First-principles data

MACE-MPA-0 (machine-learned potential) run on ordered Sc0.5In0.5N in R-3m, (0001) plane strained biaxially by +2% finished: minimum optical phonon frequency ω_min at the Γ point (imaginary modes negative) = 84.17 1/cm
PBE run on AlScBi2O6 in P4/mmm, at 4 gigapascals finished: conduction-band effective mass = 0.17 mₑ
MACE-MPA-0 (machine-learned potential) run on PtTa4C4Sn in P3m1 finished: minimum optical phonon frequency ω_min at the Γ point (imaginary modes negative) = 28.71 1/cm
LDA run on Ru2CoAl3 in Pmmm (remark: doubtful) finished: DOS within ~0.4 eV of E_F = 0.635 states/eV per atom
r2SCAN run on ordered Hf0.5Ti0.5N in P4/mmm, uniaxially strained by -0.8% along [110] (remark: without LO-TO splitting) finished: highest optical phonon frequency at Γ = 589 1/cm
HSE03 run on ZrHf2SiO8 in C222, using the Hf2ZrTiO8 cell parameters finished: calculated band gap = 5.26 eV
vdW-DF-cx run on WTiS3Se in P3m1 finished: Fermi-level density of states = 0.339 states/eV per atom
LDA run on Pt2OTe, sheet finished: DOS within ~0.2 eV of E_F = 0.811 states/eV per atom
PBE run on ordered Ge0.25Si0.75O2 in Cmmm, uniaxially strained by -1.5% along [010] finished: volume per atom = 8.3 Å³/atom
MACE-MPA-0 (machine-learned potential) run on cubic SrTiO3 in Pm-3m, -4.5% biaxial strain in the (001) plane finished: E_strain = 63.13 meV/atom, ⟨σ_∥⟩ (tension positive) = -20.15 GPa
MACE-MPA-0 (machine-learned potential) run on ordered PbZr0.5Ti0.5O3 in P4/mmm finished: volume per atom = 13.8 Å³/atom
PBEsol run on ordered AlAs0.25P0.75 in P-43m, (111) plane strained biaxially by +0.75% finished: volume per atom = 21.3 Å³/atom
PBEsol run on IrNiSi2 in Pm finished: volume per atom = 13.1 Å³/atom
PBEsol run on CSi2 in P3m1 finished: DOS within ~0.2 eV of E_F = 0.207 states/eV per atom
HSE06 run on W2O3S3 in Cmm2 (remark: doubtful: the step to a band edge, which was taken from another method's bands, may not hold here) finished: calculated band gap = 0.00 eV
GLLB-SC run on wurtzite zinc oxide, uniaxially strained by +1% along [11-20] finished: calculated E_g (direct) = 2.221 eV [observed: unstrained ZnO (P63mc): band gap 3.4 eV (298 K)]
r2SCAN run on Li2AsPS6 in Cm, (100) plane strained biaxially by +3% finished: calculated band gap = 1.79 eV
PBE run on rutile-type silica finished: mass per unit volume = 4.133 g/cm^3, average distance from each atom to its closest neighbor = 1.774 Å, lattice parameter along the a axis = 4.236 Å, lattice parameter c = 2.690 Å, minimum pair distance r_min around Si sites = 1.774 Å [observed: density 4.287 g/cm³ (stishovite), a = 4.179, c = 2.665 Å (stishovite, 298 K, X-ray diffraction)]
PBEsol run on ZrMo3Si4 in Pmm2 finished: calculated band gap = 0.00 eV
PBE0@PBE run on magnesium aluminate in Imma, (010) plane strained biaxially by +2.4% finished: calculated band gap = 6.74 eV
PBE run on tungsten trioxide in P4/nmm finished: mass per unit volume = 6.712 g/cm^3, average distance from each atom to its closest neighbor = 1.841 Å, lattice parameter along the a axis = 5.366 Å, lattice parameter c = 3.984 Å, minimum pair distance r_min around W sites = 1.769 Å [observed: a = 5.25, c = 3.915 Å (α (tetragonal), phase stable 720 to 900 C); WO3 (P21/c): density 7.16 g/cm³ (crystalline, approximate)]
PBE run on L10 PtZn in P4/mmm finished: DOS within ~0.2 eV of E_F = 0.227 states/eV per atom, Fermi velocity averaged over the Fermi surface = 11.22 10⁵ m/s, Hill shear modulus = 64.25 GPa, Young's modulus E in the Hill approximation = 171.8 GPa, elastic modulus C11 = 293.0 GPa, elastic modulus C12 = 96.16 GPa
PET-MAD-S 1.6 (machine-learned potential) run on In2GaAl3N6 in Cm finished: Hill shear modulus = 97.39 GPa, Young's modulus E in the Hill approximation = 247.6 GPa, Hill-averaged Poisson ratio = 0.271, calculated Vickers hardness (empirical relation) = 14.71 GPa, longitudinal wave speed c_L in a polycrystal = 7.654 km s⁻¹, transverse elastic wave velocity in the polycrystal = 4.287 km s⁻¹
r2SCAN+D3(BJ)-ATM run on ordered Sn1.5Ge1.5N4 in R-3m finished: elastic modulus C33 = 467.2 GPa, elastic modulus C44 = 127.6 GPa, Hill-averaged Poisson ratio = 0.226, calculated Vickers hardness (empirical relation) = 21.61 GPa, longitudinal wave speed c_L in a polycrystal = 7.541 km s⁻¹, transverse elastic wave velocity in the polycrystal = 4.486 km s⁻¹